Simulation summary

1. S at the Σ3 (110) twist grain boundary in bcc Mo, 1.19 solute atoms per nm²: RPBE (remark: the same calculation in r2SCAN missed its lab check) solute segregation energy from its most stable site in bulk Mo to the most favourable segregation site (negative for exothermic segregation) -0.52 eV